Simulation summary

We ran LDA on BaMg2PNO8 [P3] and found that its formation energy from the elements is -2.34 eV per atom. When Zr2TaNb3N2 [Imma] is calculated with r2SCAN, the formation energy from the elements is -0.94 eV per atom. We ran PBEsol on CdMg<sub>4</sub>O<sub>5</sub> [I-4] and found that its formation energy from the elements is -2.35 eV per atom. When a sheet of MgPt3O8 [R-3m] (1 layer) is calculated with rVV10, the formation energy from the elements is -0.84 eV per atom. We ran TM on Co<sub>8</sub>ZnCdSi<sub>6</sub> [R3] (remark: doubtful: it includes the strain energy of another functional's geometry) and found that its formation energy from the elements is -0.44 eV per atom. When Mg3IrAu2 [P4/mmm] is calculated with PET-OMat-S (machine-learned potential), the formation energy from the elements is -0.52 eV per atom. We ran SevenNet-l3i5 (machine-learned potential) on Zr<sub>3</sub>MoC<sub>2</sub>N<sub>2</sub> [Cm] and found that its formation energy from the elements is -1.00 eV per atom. When CrMn<sub>2</sub>Si [Fm-3m] is calculated with SevenNet-l3i5 (machine-learned potential), the formation energy from the elements is -0.38 eV per atom.